According to r2SCAN, a Zn atom (bonded to 4 O at 1.94 to 2.01 Å) in non-crystalline InGaZnO$_4$ formed by cooling at 270 kelvin per picosecond (defect-free, melt-quenched sample 5) (remark: such values missed their lab check; a learned potential made the glass) has a nuclear quadrupole coupling constant C_Q of ⁶⁷Zn of 17.9 MHz and a quadrupole asymmetry parameter η of 0.37.